Calculations on the CH3CNHCH3 adsorbate on Ir(111) with rev-vdW-DF2 yield a net Bader charge on the adsorbate of -0.03 e, a work function change on adsorption (one adsorbate per 1.03 nm²) of -1.17 eV and a highest harmonic wavenumber of the adsorbate of 3279 cm-1.

With rev-vdW-DF2, we obtain for SiH3 adsorbed on Ru(0001) with an O precoverage of 5.9 nm⁻² (in-plane cell area 1.02 nm²) a net Bader charge on the adsorbate of 0.23 e, a work function change on adsorption of -0.33 eV and a highest harmonic wavenumber of the adsorbate of 2158 cm-1.

With rev-vdW-DF2, we obtain for Ti(cyclo[CCHCHCHCH])(CH3)2Cp adsorbed on N/Ti-terminated TiN(100) a net Bader charge on the adsorbate of -1.03 e, a work function change on adsorption (one adsorbate per 1.34 nm²) of 0.47 eV and a highest harmonic wavenumber of the adsorbate of 3172 cm-1.

With r2SCAN+rVV10, we obtain for bis(1-dimethylamino-2-propoxo)nickel adsorbed on α-cristobalite SiO2(101) with 4.9 single silanols per nm² (molecularly adsorbed at 0.61 per nm²) a net Bader charge on the adsorbate of 0.15 e and a vacuum level shift on adsorption of -1.13 eV.

Calculations on F* on Si(100)-(2×1) (1 OH + 1 H per dimer, all OH on the same side of the row) (areal density of adsorbates: 0.85 nm⁻²) with r2SCAN+rVV10 (remark: a bond of the surface opens; some Bader basins are ill defined) yield a net Bader charge on the adsorbate of -0.90 e.

Calculations on cyclo[CCHCH(O)CHCHCH] adsorbed on Rh(211) with rev-vdW-DF2 yield a net Bader charge on the adsorbate of -0.75 e, a work function change on adsorption (one adsorbate per 1.07 nm²) of -0.49 eV and a highest harmonic wavenumber of the adsorbate of 3056 cm-1.

Calculations on Ir(CH3C(O)CHC(CH2)O)(acac)2 adsorbed on Al/Ir-terminated IrAl(110) (acac: acetylacetonate) with rev-vdW-DF2 yield a net Bader charge on the adsorbate of -2.80 e, a work function change on adsorption (one adsorbate per 1.79 nm²) of -1.00 eV and a highest harmonic wavenumber of the adsorbate of 3096 cm-1.

With rev-vdW-DF2, we obtain for Mo(CH2CHCH2)Cp(CO)2 adsorbed on Mo(110) precovered with 4.6 H per nm² (in-plane cell area 1.75 nm²) (remark: a bond is so stretched that an adsorbate may be little more than its pieces; an adsorbed state may be short-lived) a net Bader charge on the adsorbate of -2.74 e, a work function change on adsorption of -0.80 eV and a highest harmonic wavenumber of the adsorbate of 3157 cm-1.

Calculations on 3-hexyne adsorbed on 4H-SiC(0001), with one OH on each top Si atom (coverage 1.02 per nm², intact) with r2SCAN+rVV10 (remark: an idealized termination) yield a net Bader charge on the adsorbate of 0.02 e and a vacuum level shift on adsorption of -0.09 eV.

With r2SCAN+rVV10, we obtain for NH2 adsorbed on bare GaAs(110) (coverage 0.74 per nm², intact) a net Bader charge on the adsorbate of -0.52 e, a vacuum level shift on adsorption of -0.13 eV and a magnitude of the adsorbate's Hirshfeld spin moment of 0.05 μB.

With r2SCAN+rVV10, we obtain for AlMe3 adsorbed on bare monoclinic WO3(001) (coverage 0.92 per nm², intact) (remark: the gap nearly closes, so it's sensitive to the cell and method; at best metastable, as a reacted form is lower in r2SCAN+rVV10) a net Bader charge on the adsorbate of 0.18 e and a vacuum level shift on adsorption of 0.22 eV.

With rev-vdW-DF2, we obtain for CH3CH2CHC adsorbed on Si-terminated C54-TiSi2(111) a net Bader charge on the adsorbate of -1.57 e, a work function change on adsorption (one adsorbate per 1.36 nm²) of -0.34 eV and a highest harmonic wavenumber of the adsorbate of 3009 cm-1.